Calculated properties

With PBE, we obtain for the (100) surface of YNbO4 in P21 (15.6 Å film) an E_vac − E_CBM of 3.97 eV.
With LDA, we obtain for an ultrathin sheet of BiSbSeTe2 in Pm (number of layers: 2) (remark: doubtful) an E_vac − E_CBM of 4.72 eV.
Calculations on the (110) surface of Mg4ZnO5 in I4/mmm (4.2 Å film) with revPBE+D3(BJ) yield an E_vac − E_CBM of 1.77 eV.
Calculations on an ultrathin sheet of Ga2SeS in P3m1 (number of layers: 3) with LDA (remark: doubtful) yield an E_vac − E_CBM of 4.40 eV.
With HSE06, we obtain for chalcopyrite CuTlSe2 (110) (6.2 Å thick film) an E_vac − E_CBM of 4.64 eV.
Calculations on the (11-20) surface of wurtzite AlN in P63mc (7.8 Å film) with PBE yield an E_vac − E_CBM of 2.95 eV. Experiment gives AlN (P63mc) an electron affinity of 1.9 eV.
With HSE06, we obtain for the (11-20) surface of InScO3 in P3m1 (8.4 Å film) an E_vac − E_CBM of 3.29 eV.
With HSE06@PBE, we obtain for an ultrathin sheet of Ge2SSe in Pm (1-layer) an E_vac − E_CBM of 3.08 eV.
Calculations on SnSiGe2 (11-20) in R3m (H-terminated 4.2 Å slab) with rev-vdW-DF2 yield an E_vac − E_CBM of 3.43 eV.
With SCAN, we obtain for a sheet of MoW2S6 in Cm (1 layer) an E_vac − E_CBM of 4.22 eV.
With r²SCAN+rVV10, we obtain for the (100) surface of tetragonal WO3 in P4/ncc (7.9 Å film) an E_vac − E_CBM of 6.50 eV. In the lab, WO3 (P21/c) shows an electron affinity of 6.4 eV.
With HSE06@PBE, we obtain for a (110)-oriented surface of InP (indium(III) phosphide) (12.5 Å thick film) an E_vac − E_CBM of 3.81 eV. In experiments on it, the electron affinity is 4.38 eV (single crystal, (110) face, photoelectric threshold minus gap).
With LDA, we obtain for an ultrathin sheet of PbBr2 (lead(II) bromide) in Cmce (number of layers: 2) an E_vac − E_CBM of 4.38 eV.
Calculations on Ga3AlAs4 (010) in Cm (9.9 Å thick film) with LDA yield an E_vac − E_CBM of 4.14 eV.
With PBEsol, we obtain for a sheet of WMoTe4 an E_vac − E_CBM of 3.75 eV.
Calculations on an ultrathin sheet of BiSbSe2Te in R3m (number of layers: 2) with r²SCAN+D3(BJ) yield an E_vac − E_CBM of 4.67 eV.
Calculations on Ca2SeTe (11-20) in R-3m (4.4 Å thick film) with PBE yield an E_vac − E_CBM of 2.50 eV.
With PW91, we obtain for a (11-20)-oriented surface of Rb2SnF6 (rubidium hexafluorostannate) in P-3m1 (9.3 Å thick film) an E_vac − E_CBM of 3.61 eV.
With PBE, we obtain for the (110) surface of rock-salt PbSe in Fm-3m (11.0 Å film) an E_vac − E_CBM of 4.35 eV. As measured, PbSe (Fm-3m) has an electron affinity of 4.2 eV.
With vdW-DF-C09, we obtain for AuCrO2 (11-20) in R-3m (6.1 Å thick film) an E_vac − E_CBM of 4.22 eV.
With HSE06, we obtain for an ultrathin sheet of Mo2SeTe3 in Pmn21 (number of layers: 2) (remark: doubtful) an E_vac − E_CBM of 3.59 eV.
With HSE06@PBE, we obtain for GaAlP2 (11-20) in R3m (5.8 Å thick film) an E_vac − E_CBM of 4.89 eV.
Calculations on an ultrathin sheet of brucite (H2MgO2) (number of layers: 4) with rVV10 yield an E_vac − E_CBM of 1.20 eV.
With r²SCAN+D3(BJ)-ATM, we obtain for the (11-20) surface of LiNbO2 in P63/mmc (7.2 Å film) an E_vac − E_CBM of 2.48 eV.
With PBE, we obtain for an ultrathin sheet of SnSe2 (tin(IV) selenide) an E_vac − E_CBM of 5.15 eV.
Calculations on the (010) surface of Cs4PdNiSb4 in C2/m (7.6 Å film) with PBEsol (remark: doubtful: the cells may differ in a second way, such as a distortion that only some of them made, so their differences needn't come from the stated change) yield an E_vac − E_CBM of 1.74 eV.
Calculations on ZnInAlO4 (11-20) in R3m (8.2 Å thick film) with HSE06 yield an E_vac − E_CBM of 3.86 eV.
With LDA, we obtain for Al6As4SbP (010) in Cm (18.4 Å thick film) an E_vac − E_CBM of 4.47 eV.
Calculations on the (100) surface of In2GaAl2Sb5 in Imm2 (4.5 Å film) with LDA yield an E_vac − E_CBM of 3.99 eV.
Calculations on the (110) surface of GeSiO4 in I41md (8.6 Å film) with PBEsol yield an E_vac − E_CBM of 5.47 eV.
With WC, we obtain for an ultrathin sheet of WMoS3Se (remark: doubtful) an E_vac − E_CBM of 4.25 eV.
With TPSS, we obtain for Pb2SSe (11-20) in P3m1 (10.4 Å thick film) an E_vac − E_CBM of 3.92 eV.